First-principles data

We ran r2SCAN+rVV10 on AgGaTe₂ (space group P2₁/c, #14) and found that its nearest neighbours (Ga–Te) is 2.63 Å and its nearest neighbours (Ag–Te) is 2.79 Å.
When Nb6TeSe2 (space group C2/m) is calculated with r2SCAN+rVV10, the nearest neighbours (Nb–Se) is 2.65 Å, the nearest neighbours (Nb–Nb) is 2.82 Å and the nearest neighbours (Nb–Te) is 2.83 Å.
When HfTa₂Ru₃ (space group Cmmm, #65) is calculated with DFT-r2SCAN, the nearest neighbours (Ta–Ru) is 2.71 Å and the nearest neighbours (Hf–Ru) is 2.76 Å.
We ran r2SCAN+rVV10 on Cs2P3 (space group Fddd) and found that its nearest neighbours (P–P) is 2.15 Å and its nearest neighbours (Cs–P) is 3.55 Å.
We ran r2SCAN+rVV10 on Na₂MgZr₂Te₆ (space group C2/m, #12) and found that its nearest neighbours (Zr–Te) is 2.91 Å, its nearest neighbours (Mg–Te) is 2.96 Å and its nearest neighbours (Na–Te) is 3.15 Å.
When Ba₄Ir (space group Fdd2, #43) is calculated with DFT-r2SCAN, the nearest neighbours (Ba–Ir) is 2.91 Å.
When fcc La is calculated with DFT-r2SCAN, the nearest neighbours (La–La) is 3.74 Å.
When PdC₁₀N₂H₁₀Cl₆ (space group P1̄, #2) is calculated with r2SCAN+rVV10, the nearest neighbours (N–H) is 1.03 Å, the nearest neighbours (H–C) is 1.08 Å, the nearest neighbours (C–C) is 1.37 Å, the nearest neighbours (C–Cl) is 1.72 Å, the nearest neighbours (H–Cl) is 2.20 Å and the nearest neighbours (Pd–Cl) is 2.32 Å.
We ran DFT-r2SCAN on TmNi₂Si₂ (space group I4/mmm, #139) and found that its nearest neighbours (Ni–Si) is 2.28 Å and its nearest neighbours (Tm–Si) is 3.01 Å.
When CaMg₂Ga₆ (space group P6/mmm, #191) is calculated with DFT-r2SCAN, the nearest neighbours (Ga–Ga) is 2.44 Å, the nearest neighbours (Mg–Ga) is 3.08 Å and the nearest neighbours (Ca–Ga) is 3.12 Å.
When Sr6SbP3 (space group P21/m) is calculated with r2SCAN+rVV10, the nearest neighbours (Sr–P) is 2.95 Å and the nearest neighbours (Sr–Sb) is 3.38 Å.
When Na₂In₂(HPO₄)₄·H₂O (space group P1̄, #2) is calculated with DFT-r2SCAN, the nearest neighbours (H–O) is 0.96 Å, the nearest neighbours (P–O) is 1.51 Å, the nearest neighbours (In–O) is 2.10 Å and the nearest neighbours (Na–O) is 2.32 Å.
When LiTaO₂ (space group P6₃/mmc, #194) is calculated with DFT-r2SCAN, the nearest neighbours (Li–O) is 2.11 Å and the nearest neighbours (Ta–O) is 2.14 Å.
When C10H13NO (space group P21) is calculated with r2SCAN+rVV10, the nearest neighbours (H–N) is 1.02 Å, the nearest neighbours (C–H) is 1.08 Å, the nearest neighbours (C–O) is 1.24 Å and the nearest neighbours (C–C) is 1.39 Å.
When Mg4Ag3 (space group I4/mmm) is calculated with DFT-r2SCAN, the nearest neighbours (Mg–Ag) is 2.83 Å.
When Nb₂Ni₂In (space group P4/mbm, #127) is calculated with DFT-r2SCAN, the nearest neighbours (Ni–Ni) is 2.41 Å, the nearest neighbours (Nb–Ni) is 2.58 Å and the nearest neighbours (Ni–In) is 2.74 Å.
We ran r2SCAN+U on Li₂MnSnCl₆ (space group R3, #146) and found that its nearest neighbours (Li–Cl) is 2.46 Å, its nearest neighbours (Mn–Cl) is 2.55 Å and its nearest neighbours (Sn–Cl) is 2.81 Å.
We ran DFT-r2SCAN on La₃Ru₂Ga₇ (space group Cmmm, #65) and found that its nearest neighbours (Ru–Ga) is 2.35 Å and its nearest neighbours (La–Ga) is 3.16 Å.
We ran DFT-r2SCAN on Sc₂Co₃Ge (space group P6₃/mmc, #194) and found that its nearest neighbours (Co–Co) is 2.36 Å, its nearest neighbours (Co–Ge) is 2.53 Å and its nearest neighbours (Sc–Co) is 2.88 Å.
We ran DFT-r2SCAN on Fe₂Pd₅Au₂ (space group C2/m, #12) and found that its nearest neighbours (Fe–Pd) is 2.65 Å, its nearest neighbours (Au–Au) is 2.72 Å and its nearest neighbours (Pd–Pd) is 2.74 Å.
We ran r2SCAN+rVV10 on CsRbGeOSeS (space group C2/m) and found that its nearest neighbours (Ge–O) is 1.84 Å, its nearest neighbours (Ge–S) is 2.15 Å, its nearest neighbours (Ge–Se) is 2.29 Å, its nearest neighbours (Cs–O) is 3.23 Å and its nearest neighbours (Rb–S) is 3.25 Å.
When Pb₃MnBr₆Cl₂ (space group C2/m, #12) is calculated with r2SCAN+U+rVV10, the nearest neighbours (Mn–Br) is 2.70 Å and the nearest neighbours (Pb–Cl) is 2.88 Å.
We ran DFT-r2SCAN on Ti₅In₄ (space group I4/mmm, #139) and found that its nearest neighbours (Ti–Ti) is 2.81 Å, its nearest neighbours (In–In) is 2.91 Å and its nearest neighbours (Ti–In) is 2.92 Å.
We ran DFT-r2SCAN on Ba₁₂Pd₆In (space group Im3̄, #204) and found that its nearest neighbours (Pd–Pd) is 2.74 Å, its nearest neighbours (Ba–Pd) is 3.16 Å and its nearest neighbours (Ba–In) is 4.14 Å.